B1WC run on BeZnSe2 (P-4m2), -2% uniaxial strain along [001] finished: theoretical smallest direct gap = 3.421 eV
hybrid DFT (HSE06) run on MgInAlTe4 (I-4) finished: theoretical smallest direct gap = 2.354 eV, hole mass (harmonic mean over directions) = 0.420 m_e
hybrid DFT (HSE06) run on BaCdTiSe4 (P4/nbm), same cell size and shape as BaZnTiSe4 finished: theoretical smallest direct gap = 2.740 eV
DD-PBE0 run on CdZn5S4Se2 (P3m1), [0001], [11-20] shear strain component = +6.75% finished: theoretical smallest direct gap = 2.573 eV
hybrid DFT (HSE06) run on CsSbTeO6 (P312) finished: theoretical smallest direct gap = 4.675 eV, hole mass (harmonic mean over directions) = 2.190 m_e
AM05 run on Zn3SnTe4 (I-42m) finished: theoretical smallest direct gap = 1.200 eV
r²SCAN+D4 run on CdSe (R3m), same cell size and shape as CdS finished: theoretical smallest direct gap = 1.361 eV; vs experiment: unstrained CdSe (hexagonal, P63mc): band gap = 1.8 eV
HSE06+D3(BJ) run on P4Se3 (Pnma) finished: theoretical smallest direct gap = 2.139 eV
DFT (r2SCAN) run on K2LiAlH6 (Fm-3m), at 3 gigapascals finished: theoretical smallest direct gap = 3.890 eV
SCAN+rVV10 run on SrPb2S3 (P-3m1) finished: theoretical smallest direct gap = 1.394 eV
hybrid DFT (HSE06) run on SnHfSi2O8 (C2/m) finished: theoretical smallest direct gap = 4.744 eV
GW (G0W0@r²SCAN) run on CsYIn2Br6 (R3), same cell size and shape as CsLaIn2Br6 finished: theoretical smallest direct gap = 5.642 eV